Simulation summary

Formula & Space group & Case & Theory & a_iso(¹⁷O) [MHz] & Anisotropic part b of the ¹⁷O hyperfine interaction (A∥ = a_iso + 2b) [MHz] & eQV_zz/h at the ¹⁷O nucleus [MHz] & Asymmetry of the EFG tensor & Integrated spin magnetization in the atom's Voronoi volume [electrons] & Ns↑ − Ns↓ in the atom's PAW sphere [electrons] \\
\hline
monoclinic HfO2 & No. 14 & Sn-Y pair (Sn_Hf–Y_Hf), charge 0, spin 1/2, about C1 symmetry, nucleus: O with 3 Hf at 2.16 to 2.20 Å and 1 O at 2.23 Å, with the most spin & HSE06 & -57.1 & -95.2 & -9.78 & 0.13 & 0.594 & 0.011 \\